Simulation summary

## amorphous SiO2 with 1.4 free OH per nm², etch step (*O)3Si(OH) + H2O(g) → (*O)2Si(OH)2 + *OH (H2O breaking the Si-O back bond), at the Si that starts bonded to O at 1.62, O at 1.63, O at 1.65 and O at 1.66 Å, whose 1.66 Å bond breaks, 1.45 nm² cell
HSE06-D3(BJ)//r2SCAN+rVV10 results
remark: not checked against measurements; one patch of a glass that a learned potential made; one site of one small amorphous model; the surface is metastable, as it has a lower form
adsorption energy before reaction (negative if bound): -0.69 eV
reaction energy (from the separated reactants to the product): -1.72 eV